Calculated properties

According to PBE, Ta2Se8I in I422 has a ΔE_f of -0.55 eV per atom.
At the PBE level, F1 Mn2 P1 in Pm, monoclinic shows a ΔE_f of -0.83 eV per atom.
At the PBEsol level, LiNaO in P4/nmm shows a ΔE_f of -1.54 eV per atom.
At the PBE level, Bi1 Cl12 Cs4 Nb1 in P-3m1, trigonal shows a ΔE_f of -1.62 eV per atom.
According to MACE-MPA-0 (machine-learned potential), Hf3 Nb1 O8 in P2/m, monoclinic has a ΔE_f of -3.42 eV per atom.
At the revTPSS level, Ta2Nb3C5 in P-6m2 (remark: doubtful: it includes the strain energy of another functional's geometry) shows a ΔE_f of -0.29 eV per atom.
At the PBE+U level, Li3 O12 Tm1 V4 in P1, triclinic shows a ΔE_f of -2.60 eV per atom.
At the SevenNet-l3i5 (machine-learned potential) level, Al3 B3 N5 P1 in P3m1, trigonal (remark: doubtful: it includes the strain energy of another functional's geometry) shows a ΔE_f of -0.65 eV per atom.